First-principles data

We ran DFT (PBE) on In3GaN4 in P3m1 and found that its lattice constant a is 3.493 Å and its lattice constant c is 11.37 Å.
We ran DFT (PBE) on RuCoSi2 in P21 and found that its density of states within about 0.2 eV of the Fermi level is 0.365 states/eV per atom, its spin polarisation near the Fermi level is -17.53 % and its largest spin moment on one atom is 0.751 μB.
When a (0001)-oriented surface of akimotoite (MgO3Si) (18.3 Å thick film) is calculated with DFT (PBE), the ionization potential is 5.14 eV.
When an AgKS4Sb2(100) slab in C2, #5 (10.2 Å thick film) is calculated with DFT (PBEsol), the ionization potential is 5.04 eV.
When a MgO3Pb(11-20) slab in R3c, #161 (8.1 Å thick film) is calculated with DFT-LDA (remark: doubtful: it includes the strain energy of another functional's geometry), the surface energy is 1.53 J/m².
When a neutral oxygen monovacancy (next to 2 Zr) in HfO4Zr in P-4m2, #115 (24-atom host supercell, chemical potentials taken from the elemental phases) is calculated with SevenNet-0 (machine-learned potential), the formation energy is 6.19 eV.
When a (001) film of Mo (thickness ~8 Å, W replacing the outermost Mo atoms) is calculated with MS2, the calculated band gap is 0.00 eV.
We ran DFT (PBE) on a substitutional iron impurity at the aluminum site in Al2CNTi4 in P-3m1, #164 (substituted fraction x = 1/8) (remark: doubtful) and found that its density of states within about 0.4 eV of the Fermi level is 0.566 states/eV per atom.